OH-terminated SiO2(101) (α-cristobalite, single silanols, 4.9 OH nm⁻²), etch step (*O)3ZrF + HCl(g) → (*O)2ZrClF···*OH (HCl adding across the Zr-O back bond; Zr in place of the reacting Si atom), lateral cell size: 1.63 nm² by rev-vdW-DF2//r2SCAN+rVV10 (remark: r2SCAN+rVV10 missed its lab check on barriers) => transition-state energy relative to the separated reactants -0.20 eV, ΔE‡_rev 0.38 eV